Simulation summary

## hexagonal Ru (elemental ruthenium) [P6_3/mmc], pair of boron and oxygen interstitials, 96-site supercell, 4.14 Å apart, sharing no host neighbours, B beside 6 Ru, O beside 4 Ru
r²SCAN results
change in the relaxation volume on pairing: -0.1 Å³
largest displacement of a host atom: 0.39 Å
Bader charge of B: -0.05 e
shortest B-Ru distance: 2.01 Å
Bader charge of O: -0.96 e
shortest O-Ru distance: 1.88 Å

## orthorhombic NiSi (nickel monosilicide) [Pnma], C–C complex, with each C sitting off-centre in its own Ni vacancy,, MnP type structure, 96-site supercell, 3.61 Å apart, on lattice sites 2.69 Å apart, sharing no host neighbours, each C beside 4 Si and 1 Ni
r²SCAN results
change in the relaxation volume on pairing: -3.0 Å³
largest displacement of a host atom: 0.31 Å
Bader charge of C: -2.40 e
shortest C-Si distance: 1.87 Å
displacement of C off the lattice site: 0.88 Å